Computed values

* clean W(110) surface, bis(ethylbenzene)molybdenum adsorbed on a full inhibitor layer of butylphosphonic acid (bound by BuPO3H2 → PC4H10O3* + ½ H2; 5.4 per nm²), 1.48 nm² supercell, gas pressure 10 Pa: transition-state theory on rev-vdW-DF2//r2SCAN+rVV10 (remark: not checked against measurements; with estimated vibrations) log10(equilibrium coverage) of the molecularly adsorbed species at 250 °C, as a fraction of sites and with reactions neglected -9.9
* clean Ru(0001) surface, 1,2,4-triazole adsorbed, 1.01 nm² supercell, gas pressure 10 Pa: transition-state theory on rev-vdW-DF2//r2SCAN+rVV10 (remark: this method missed its lab check on desorption) log10(equilibrium coverage) of the molecularly adsorbed species at 250 °C, as a fraction of sites and with reactions neglected -1.5
* clean Mo(110) surface, H2 adsorbed on a full inhibitor layer of diethyl sulfide (bound by Et2S → C2H5S* + C2H5*; 2.6 per nm²), 1.54 nm² supercell, gas pressure 10 Pa: transition-state theory on r2SCAN+rVV10 (remark: this method missed its lab check on layers' densities and losses; the reference surface relaxed to a lower form) log10(equilibrium coverage) of the molecularly adsorbed species at 250 °C, as a fraction of sites and with reactions neglected -7.0
* methylated a-SiO₂ slab modeling SiOCH, bearing 2.8 Si-CH₃ groups and 1.4 OH groups per nm², FC6H4NH2 adsorbed, 1.45 nm² supercell, gas pressure 10 Pa: transition-state theory on r2SCAN+rVV10 (remark: not checked against measurements; one patch of a glass that a learned potential made; the slab may have a lower form) log10(equilibrium coverage) of the molecularly adsorbed species at 250 °C, as a fraction of sites and with reactions neglected -5.4
* amorphous WO₃, OH coverage 4.1 nm⁻² (native WOx model), MoO2Cl2 adsorbed on a full inhibitor layer of ethanol (bound by EtOH + OH* → C2H5O* + H2O; 3.4 per nm²), less one molecule per cell,, 1.46 nm² supercell, gas pressure 10 Pa: transition-state theory on HSE06-D3(BJ)//r2SCAN+rVV10 (remark: not checked against measurements; one patch of a glass that a learned potential made; with estimated vibrations) log10(equilibrium coverage) of the molecularly adsorbed species at 400 °C, as a fraction of sites and with reactions neglected -7.6
* clean TiN(100), CF3COOH adsorbed, 1.16 nm² supercell, gas pressure 10 Pa: transition-state theory on rev-vdW-DF2//r2SCAN+rVV10 (remark: not checked against measurements) log10(equilibrium coverage) of the molecularly adsorbed species at 250 °C, as a fraction of sites and with reactions neglected -2.3
* amorphous Si3N4 with 4.3 NH2 and 4.3 NH per nm², SiCl4 adsorbed, 1.16 nm² cell, gas at 10 Pa: transition-state theory on HSE06-D3(BJ)//r2SCAN+rVV10 (remark: not checked against measurements; includes a surface proton's move; one patch of a glass that a learned potential made; the slab has a lower form) log10(equilibrium coverage) of the molecularly adsorbed species at 250 °C, as a fraction of sites and with reactions neglected -1.1
* clean Cu(111) surface, bis(cyclopentadienyl)cobalt adsorbed on a full inhibitor layer of acetic acid (bound by AcOH → C2H3O2* + ½ H2; 6.7 per nm²), less one molecule per cell,, 1.48 nm² supercell, gas pressure 10 Pa: transition-state theory on r2SCAN+rVV10 (remark: not checked against measurements; with estimated vibrations) log10(equilibrium coverage) of the molecularly adsorbed species at 250 °C, as a fraction of sites and with reactions neglected -5.6
* amorphous HfO₂ surface with an OH density of 6.7 nm⁻², (1,3-cyclohexadiene)(p-cymene)ruthenium adsorbed, 1.19 nm² supercell, gas pressure 10 Pa: transition-state theory on rev-vdW-DF2//r2SCAN+rVV10 (remark: not checked against measurements; one patch of a glass that a learned potential made) log10(equilibrium coverage) of the molecularly adsorbed species at 250 °C, as a fraction of sites and with reactions neglected -4.3
* amorphous TiO2 with 4.1 OH per nm², bis(ethylcyclopentadienyl)ruthenium adsorbed on a full inhibitor layer of butylphosphonic acid (bound by BuPO3H2 + OH* → PC4H10O3* + H2O; 3.4 per nm²), 1.46 nm² cell, gas at 10 Pa: transition-state theory on rev-vdW-DF2//r2SCAN+rVV10 (remark: not checked against measurements; one patch of a glass that a learned potential made; with estimated vibrations) log10(equilibrium coverage) of the molecularly adsorbed species at 250 °C, as a fraction of sites and with reactions neglected -7.4
* amorphous Al2O3 with 7.2 OH per nm², acetone adsorbed, 1.11 nm² cell, gas at 10 Pa: transition-state theory on HSE06-D3(BJ)//r2SCAN+rVV10 (remark: not checked against measurements; includes a surface proton's move; one patch of a glass that a learned potential made; the slab has a lower form) log10(equilibrium coverage) of the molecularly adsorbed species at 250 °C, as a fraction of sites and with reactions neglected -4.0